DFT results

Rb3SbTe4 (R3c, No. 161)
functional: DFT-HSE06
computed least direct gap: 1.28 eV

NbSiSb (P4/nmm)
functional: r2SCAN+rVV10
energy of formation: -0.49 eV per atom

Si: silicon with 1 In and 2 Si added, in charge state +2, structure 469f5a
functional: PBEsol
energy from the start: 2.38 eV

OsPBr (P2_1/c, No. 14)
functional: r2SCAN+rVV10
density: 8.59 g/cm³
energy above competing phases: 245 meV/atom
cohesive energy: 4.69 eV/atom

PtBe (P2_13, No. 198)
functional: DFT-r2SCAN
density: 14.34 g/cm³
cohesive energy: 5.39 eV/atom
states at Fermi level: 0.281 per eV per atom

Mg3Ti2O5(10-13) surface (P-3m1, No. 164)
functional: DFT-r2SCAN
remark: may be polar
surface energy: 1.28 J/m²

F on a 3-fold site next to a pair of Sc atoms in a 2.3 nm HfO2 film over a 1 nm SiO2 interfacial layer with a +0.2 V dipole layer
functional: HSE06 trap levels in multiphonon rate equations with Poisson's equation
log10 of the threshold drift in mV: -1.32

KAlSi (P4/nmm, No. 129)
functional: DFT-PBE
net moment: 0.00 μB per atom

GdCo2Ni2B(001) surface (Cmm2, No. 35)
functional: RPBE
barrier to splitting adsorbed N2 in RPBE: 2.00 eV
barrier to splitting gaseous N2 in RPBE: 1.46 eV
energy of N2's fragments side by side in RPBE: 0.80 eV
transition-state energy for splitting N2 in RPBE: 1.46 eV
adsorption energy of whole N2 in RPBE: -0.55 eV

RbSrCl3 (Pm-3m, No. 221)
functional: r2SCAN+rVV10
density: 2.63 g/cm³
energy above competing phases: 96 meV/atom
cohesive energy: 3.94 eV/atom

Th3Al4 (Immm, No. 71)
functional: DFT-r2SCAN
energy of formation: -0.42 eV per atom

BiO(IO3) (bismuth oxyiodate) (Pca2_1, No. 29)
functional: HSE06+D3
energy of formation: -0.71 eV per atom